Q: What does r²SCAN give for LuAP (LuAlO3) in No. 206?
A: The density is 7.39 g/cm³, the energy above competing phases is 43 meV/atom and the cohesive energy is 6.86 eV/atom.
In experiments on LuAlO3 (perovskite, Pnma), the density is 8.34 g/cm³ (single crystal).

Task: estimate the r²SCAN+U result for Bi2MoO6 in Pca21.
Answer: density 8.08 g/cm³ and energy above competing phases -20 meV/atom
Experimentally, Bi2MoO6 (Pca21) has a density of 8.29 g/cm³ (koechlinite, calculated from X-ray cell).